Sc6NiSn2 (P-62m)
functional: r²SCAN
interband ε2 at 0.5 eV: 36
interband ε2 at 0.75 eV: 21
interband ε2 at 1 eV: 26
interband ε2 at 1.25 eV: 23
interband ε2 at 1.5 eV: 17
interband ε2 at 2 eV: 10

Rh₁₅Y₅B₄ (P4/mmm, No. 123)
functional: r²SCAN
mean Bader basin volume V_Bader of Y: 13.1 Å3
mean Bader basin volume V_Bader of Rh: 17.6 Å3
mean Bader basin volume V_Bader of B: 6.5 Å3

Sn₄Ru₄Sr₃ (I-43m, No. 217), 99Ru Mössbauer spectroscopy
functional: r²SCAN
Ru Mössbauer isomer shift with respect to ruthenium metal: -0.42 mm/s
ruthenium nuclear quadrupole coupling e²Qq: -0.19 mm/s
EFG tensor eigenvalue Vzz for Ru: -2.46 ×10²¹ V/m²
EFG asymmetry parameter η at the Ru site: 0.00

BiFeB₂O₆ (R-3, No. 148)
functional: r2SCAN+U shifted to the HSE06 gap
static index of refraction (electronic only): 2.09
optical dielectric constant: 4.36
index of refraction at 589 nm: 2.17
optical anisotropy Δn in the long-wavelength limit: 0.072
birefringence (λ = 589 nm): 0.074
reciprocal dispersive power: 16

Zn4TeSe3 (R3m)
functional: HSE
calculated lowest direct bandgap: 1.52 eV
calculated Eg (with SOC): 1.22 eV
calculated SOC-corrected minimum direct gap: 1.22 eV

Ag₂Na₄AsP (Amm2, No. 38)
functional: r²SCAN
mean Bader basin volume V_Bader of Na: 10.3 Å3
mean Bader basin volume V_Bader of Ag: 28.4 Å3
mean Bader basin volume V_Bader of As: 40.6 Å3
mean Bader basin volume V_Bader of P: 38.1 Å3

CuSrBaSi₃ (Fmmm, No. 69)
functional: r²SCAN
mean Bader basin volume V_Bader of Ba: 26.6 Å3
mean Bader basin volume V_Bader of Sr: 20.2 Å3
mean Bader basin volume V_Bader of Cu: 20.0 Å3
mean Bader basin volume V_Bader of Si: 25.7 Å3

AgNa₅Ge₂S₇ (C2/c, No. 15)
functional: r2SCAN shifted to the HSE06 gap
refractive index at 589 nm for light polarized at 50° to a: 2.16
refractive index at 589 nm at 36° to the c axis: 2.22
refractive index at 589 nm for light polarized along b: 2.24

ScZr2Zn9 (R-3m)
functional: r²SCAN
avg. Bader charge (Sc): 1.51 e
avg. Bader charge (Zr): 1.21 e
avg. Bader charge (Zn): -0.44 e

V₃Nb₂Cu₁₅Se₂₀ (P-42m, No. 111)
functional: r²SCAN
EFG tensor eigenvalue Vzz for Nb: 0.35 ×10²¹ V/m²
EFG asymmetry parameter η at the Nb site: 0.29
Nb NQCC (absolute value): 2.68 MHz
highest ν_NQR(Nb): 0.444 MHz

AgCaSr (C2/m, No. 12)
functional: r²SCAN
lightness (L*): 87
color coordinate a*: -1
CIELAB b* (+ yellow, − blue): 20
chroma C*: 20

C₁₄H₁₂N₂O₅S (P2₁, No. 4)
functional: r2SCAN+rVV10
mean Bader basin volume V_Bader of C: 10.2 Å3
mean Bader basin volume V_Bader of H: 5.9 Å3
mean Bader basin volume V_Bader of O: 16.1 Å3
mean Bader basin volume V_Bader of N: 10.2 Å3
mean Bader basin volume V_Bader of S: 5.7 Å3

PtCo₂S₄ (Fd-3m, No. 227)
functional: r²SCAN
compression modulus: 143 GPa

CuPtSr₂ (Amm2, No. 38)
functional: r²SCAN
cell volume per atom: 27 Å³/atom

Ni₄La₃Ge₄ (Immm, No. 71)
functional: r²SCAN
N_5d(EF) of La in states/(eV·La atom): 0.78
N_4f(EF) of La in states/(eV·La atom): 0.082
N_3d(EF) of Ni in states/(eV·Ni atom): 0.75
N_4s(EF) of Ge in states/(eV·Ge atom): 0.021
N_4p(EF) of Ge in states/(eV·Ge atom): 0.53

Nb₂Sr₆O₁₁ (P1, No. 1)
functional: r²SCAN
electron band mass: 2.00 mₑ

Tl2TcI2Cl4 (C2/m)
functional: r2SCAN+SOC
anisotropy constant K: 0.076 MJ/m³
MCA energy: 0.13 meV per magnetic atom

Cr₂NiCsO₈ (P-1, No. 2)
functional: r2SCAN+U
hole effective mass along b: 1.6 mₑ
hole effective mass at 21° from [10−1]: 7.8 mₑ
hole effective mass at 22° from [111]: 17 mₑ

MnBaKO₄ (Pnma, No. 62)
functional: r2SCAN+U
elastic stiffness constant C44: 12.2 GPa
elastic stiffness constant C55: 31.1 GPa
elastic stiffness constant C66: 27.7 GPa

Cs4La3PaS8 (R-3m)
functional: r2SCAN+rVV10
shortest Pa–S bond length: 2.80 angstrom
shortest La–S bond length: 2.90 angstrom
shortest Cs–S bond length: 3.48 angstrom

GdEuSe₂ (R-3m, No. 166)
functional: r2SCAN+rVV10
interband ε2 at 0.5 eV: 2.8
interband ε2 at 0.75 eV: 11
interband ε2 at 1 eV: 11
interband ε2 at 1.25 eV: 6.6
interband ε2 at 1.5 eV: 5.8
interband ε2 at 2 eV: 3.3

TiBa₂Si₂O₈ (P4bm, No. 100)
functional: r²SCAN
effective mass of holes in the a–b plane: 2.7 mₑ

CaBa₂O₂F₂ (I4/mmm, No. 139)
functional: r²SCAN
hydrostatic pressure coefficient of the energy gap: 22.0 meV/GPa
calculated volume deformation potential of the band gap aV: -1.54 eV
calculated slope of the minimum direct gap vs. ln(V/V0): -1.53 eV
K: 70.3 GPa

RhSrAs (I4₁md, No. 109)
functional: r²SCAN
avg. Bader charge (Sr): 1.41 e
avg. Bader charge (Rh): -0.70 e
avg. Bader charge (As): -0.71 e